DFT results

HSE06 hybrid DFT gives Ti₆C₃O₂ in C2/m, No. 12 (remark: doubtful: it includes the strain energy of another functional's geometry) a ΔE_f of -1.66 eV atom⁻¹.